Calculated properties

crystal & case & theory & remark & ¹⁷O C_Q [MHz] \\
\hline
a-InGaZnO4 obtained at a quenching rate of 270 K ps⁻¹ & O atom (bonded to 2 Ga and 1 Zn at 1.83 to 1.97 Å), defect-free, quenched sample 7 & r²SCAN with semicore states & such values missed their lab check; a learned potential made the glass & 4.56 \\